Computed values

Crystal & Symmetry & Case & Theory & Result \\
\hline
Ti4GeC2P & P-6m2, #187 & - & MS-B86bl & near-Fermi-level density of states (DOS, window half-width ≈ 0.2 eV) 0.374 states/eV per atom \\
V3NbRu2 & P4/mmm, #123 & - & LDA & near-Fermi-level density of states (DOS, window half-width ≈ 0.2 eV) 1.087 states/eV per atom \\
NiIr2Se4 & C2/m & - & BEEF-vdW & near-Fermi-level density of states (DOS, window half-width ≈ 0.2 eV) 0.825 states/eV per atom \\
gamma′-AlCo3 & - & +1.5% biaxial strain in the (001) plane & HLE17 & near-Fermi-level density of states (DOS, window half-width ≈ 0.2 eV) 0.597 states/eV per atom; mean carrier speed at the Fermi energy 3.130 10⁵ m/s; spin polarization near the Fermi level -44.70 %; maximum local spin moment 1.480 Bohr magnetons \\